[transition-state theory on HSE06-D3(BJ)//r2SCAN+rVV10] otherwise H-covered Si(111), reaction CH3* + H* → CH4(g) (recombinative desorption) at two neighbouring top atoms (Ge-CH3 and Ge-H), 1.15 nm² cell (remark: r2SCAN+rVV10 missed its lab check on barriers; a state with two lone dangling bonds may have a lower, spin-polarized form): log10 of the rate constant of crossing the barrier in s⁻¹ (400 °C) = -6.2, log10 of the rate constant of crossing the barrier in s⁻¹ (600 °C) = -1.7, log10 of the rate constant of crossing the barrier in s⁻¹ (800 °C) = 1.1, log10 of the rate constant of crossing the barrier in s⁻¹ (1000 °C) = 3.0
[transition-state theory on RPBE//r2SCAN+rVV10] α-cristobalite SiO2(101) with 4.9 single silanols per nm², reaction O-Si(nPr)Cl2* + H2O + H2O → O-Si(nPr)Cl(OH)* + HCl + H2O (co-reactant's ligand exchange; following O-H* + Si(nPr)Cl3 → O-Si(nPr)Cl2* + HCl; the grafted Si is bonded to one O of the surface), 1.63 nm² cell (remark: r2SCAN+rVV10 missed its lab check on barriers; a higher saddle may lie on the way; a lower path may exist): log10 of the rate constant of crossing the barrier in s⁻¹ (from the adsorbed state, 100 °C) = 0.9, log10 of the rate constant of crossing the barrier in s⁻¹ (from the adsorbed state, 200 °C) = 3.6, log10 of the rate constant of crossing the barrier in s⁻¹ (from the adsorbed state, 300 °C) = 5.4, log10 of the rate constant of crossing the barrier in s⁻¹ (from the adsorbed state, 400 °C) = 6.6
[transition-state theory on r2SCAN+rVV10] otherwise H-covered Si(001)-2×1, reaction AsH2C(CH3)3(g) → AsHC(CH3)3* + H* (dissociative adsorption) at the two atoms of one dimer (bare Si and bare Si), 2.36 nm² cell (remark: this method missed its lab check on barriers): log10 of the rate constant of crossing the barrier in s⁻¹ (from the adsorbed state, 400 °C) = 10.1, log10 of the rate constant of crossing the barrier in s⁻¹ (from the adsorbed state, 600 °C) = 10.8, log10 of the rate constant of crossing the barrier in s⁻¹ (from the adsorbed state, 800 °C) = 11.2, log10 of the rate constant of crossing the barrier in s⁻¹ (from the adsorbed state, 1000 °C) = 11.5